Ge5Si(11-20) slab (P3m1), H-terminated 6.1 Å slab / HSE06@PBE / calculated bandgap energy 1.9 eV
Pb3Si3N8 (C2) / DFT-PBE (remark: doubtful: it includes the strain energy of another functional's geometry) / E_form 0.2 eV/atom
Mg2CdPbF8 (I4/mmm) / HSE06@PBE / calculated bandgap energy 5.2 eV
Mo3Ni(111) slab (Pm-3m), 6.6 Å thick layer / DFT-PBEsol / near-Fermi-level density of states (DOS, window half-width ≈ 0.2 eV) 1.304 states/eV per atom
MoSeTe, Br_{Te} center (site 1 of 2) in a sheet, with 25% bromine / DFT-r2SCAN / z_max − z_min of the atomic positions 3.933 angstrom / mean distance between the dopant and its 3 nearest neighbours 2.589 angstrom / ΔA_atom/A_atom -0.219 %
ferroelectric LiNbO3 (R3c) / MACE-MPA-0+D3(BJ) (machine-learned potential) / elastic stiffness constant C44 42.75 GPa / Poisson's ratio (Hill) 0.285 / longitudinal wave velocity of the polycrystalline aggregate 6.158 km/s / v_t (polycrystal) 3.376 km/s / elastic-constant Debye temperature T_D 506.8 K [expt.: C44 60 GPa (trigonal, 298 K), Poisson's ratio 0.25, longitudinal speed of sound 6.57 km/s (acoustic velocity for backward Brillouin scattering), transverse speed of sound 3.777 km/s (trigonal, single crystal, 293 K, Hill average of single-crystal constants, adiabatic, resonance), Debye temperature 583 K (4 to 10 K, calorimetric, niobium-rich crystal, heat capacity)]
Na3SbSeS3 (R3m), Sn substituting for Sb, 1 in 4 / DFT-r2SCAN / unit-cell edge length a 10.04 angstrom / unit-cell parameter c 6.538 angstrom / mean distance between the dopant and its 4 nearest neighbours 2.430 angstrom / relative change in volume per atom -0.981 %
MoAs2(100) slab (C2/m), 11.9 Å thick layer / DFT-PBEsol / near-Fermi-level density of states (DOS, window half-width ≈ 0.2 eV) 0.588 states/eV per atom
D022 VAl3 (I4/mmm), (100) surface, 7.5 Å film / DFT-PBE / nearest-neighbor distance averaged over all atoms 2.665 angstrom / extent of the slab's atomic coordinates along the surface normal 5.814 angstrom / shortest interatomic contact 2.603 angstrom
Li2MnCoAs2(001) slab (P-4m2), 6.2 Å thick layer / DFT-PBE (remark: doubtful) / nearest-neighbor distance averaged over all atoms 2.527 angstrom / extent of the slab's atomic coordinates along the surface normal 3.980 angstrom / shortest interatomic contact 2.417 angstrom
NbCrGe (P-62m) / revPBE / near-Fermi-level density of states (DOS, window half-width ≈ 0.2 eV) 0.560 states/eV per atom
2H-TaS2, v_{S}× center, in the sulfur-rich limit, using a cell of 24 atoms / DFT-PBEsol (remark: doubtful: it includes the strain energy of another functional's geometry) / ΔE_f 2.9 eV
PtPd2Ni3Si3 (Amm2) / DFT-PBE / unit-cell edge length a 3.508 angstrom / b-axis length 10.63 angstrom / unit-cell parameter c 6.188 angstrom / crystallographic density D_x 9.616 g/cc / nearest-neighbor distance averaged over all atoms 2.374 angstrom / shortest interatomic contact 2.325 angstrom
ZrMoPt4Si6 (Pm), Pt_{i}× center, 24-site supercell / DFT-PBEsol / near-Fermi-level density of states (DOS, window half-width ≈ 0.4 eV) 0.303 states/eV per atom
SnCdSeTe (R3m) / r2SCAN+SOC / near-Fermi-level density of states (DOS, window half-width ≈ 0.4 eV) 0.128 states/eV per atom
SnSiGe2 (Pmn21), Ge_{Si}× center, 32-site supercell / DFT-PBE / near-Fermi-level density of states (DOS, window half-width ≈ 0.4 eV) 0.050 states/eV per atom